We ran DFT (r2SCAN) on neutral Vac_Ba (14-fold site) in monoclinic Ba6Ag5Ga (C2/m, No. 12) (24-atom host supercell) (remark: doubtful: the cell, or its vacuum, may be too small for this result) and found that its electronic DOS in a window of about ±0.4 eV centered on the Fermi energy is 0.716 states/eV per atom.

When orthorhombic ZrMo2VS8 (Imm2, No. 44) is calculated with HSE06+D3(BJ), the largest local magnetic moment (spin contribution) is 1.097 Bohr magnetons.

When the (010) surface of Ba4Ag2O (P21/m) (11.7 Å film) is calculated with DFT (PBEsol), the specific surface energy is 0.40 J/m^2.

We ran hybrid DFT (HSE06) on BaNi2Ge (P63/mmc) and found that its calculated VBM–CBM gap is 0.00 eV.

When trigonal BaMnWO6 (P312, No. 149) is calculated with DFT (PBEsol), the net spin moment is 0.33 μ_B/atom.

We ran TASK on Zn_Tl in cubic Ra2TlTaO6 (Fm-3m, No. 225) (site fraction 1/4) and found that its total magnetization of the cell is 1 Bohr magnetons and its largest local magnetic moment (spin contribution) is 0.097 Bohr magnetons.

We ran r2SCAN+SOC on a tetragonal Sc4WRu5(101) slab (P4/mmm, No. 123) (12.3 Å thick film) and found that its electronic DOS in a window of about ±0.2 eV centered on the Fermi energy is 0.637 states/eV per atom.

We ran DFT (r2SCAN) on an orthorhombic NaCaClBr2(100) slab (Cmcm, No. 63) (6.2 Å thick film) and found that its specific surface energy is 0.37 J/m^2.

When tetragonal ScCr2Ga4 (I4/mmm, No. 139) is calculated with MACE-MPA-0 (machine-learned potential), the E_form is -0.24 eV per atom.

We ran hybrid DFT (HSE06) on a tetragonal BaRh4Sn6(001) slab (I-42m, No. 121) (4.8 Å thick film) and found that its calculated VBM–CBM gap is 0.00 eV.

When orthorhombic Ta6Mo5Co (Immm, No. 71) is calculated with DFT (r2SCAN), the bulk elastic modulus is 239 GPa.

We ran r2SCAN+D3(BJ) on an atomically thin sheet of monoclinic NpSe3 (P2_1/m, No. 11) (2-layer) and found that its electronic DOS in a window of about ±0.2 eV centered on the Fermi energy is 0.413 states/eV per atom, its spin polarisation of the electronic states near the Fermi level is 100 % and its largest local magnetic moment (spin contribution) is 3.074 Bohr magnetons.